Calculated properties

According to r2SCAN ΔSCF on r2SCAN+rVV10 geometries, a surface Mo atom (bonded to H and 10 Mo; level with the adsorbate-free surface's top heavy atom; one of 4 alike) beside reacted SiH3(NMe2) (split into C2H6NSi (on Mo) and 3 × H (on Mo)) on clean Mo(110) (areal coverage of 0.89 per square nanometer) (remark: its lab check passed, but had no case like this; other products may be lower) has a Mo 3d5/2 core-level binding energy (CLBE, Fermi-level reference, aligned to one measured peak) of 227.73 eV, a binding energy offset of the molybdenum 3d5/2 photoemission peak from the substrate's own peak of -0.17 eV, an initial-state contribution to the Mo 3d5/2 core-level shift relative to the substrate peak of -0.05 eV and a Mo 3d5/2 final-state shift vs. the substrate line of -0.12 eV.